BaFeIrO$_{6}$ (barium iron iridium oxide) in P312 was studied in r2SCAN, where its Néel temperature equals 216 K, its magnetic ordering temperature in the mean-field approximation equals 358 K, its Curie-Weiss temperature θ$_{CW}$ equals 337 K, its spin-wave bandwidth equals 90 meV, its maximum magnon velocity equals 5.4 km/s and its minimum magnon velocity v$_{min}$ equals 1.4 km/s.

intermetallic TaPd$_{4}$Pt in C2/m was studied in r2SCAN, where its (V$_{xx}$ − V$_{yy}$)/V$_{zz}$ at the Ta site equals 0.00, its EFG tensor eigenvalue V$_{zz}$ for Pt equals 18.2 ×10²¹ V/m² and its (V$_{xx}$ − V$_{yy}$)/V$_{zz}$ at the Pt site equals 0.46.